Computed values

ZrO2 in space group Pca2₁ (No. 29), (111) film at -2% biaxial strain, lowest unconstrained path found for polarization reversal in 32 formula units by HSE06 on r2SCAN+rVV10 geometries → theoretical band gap (at the transition state) 5.64 eV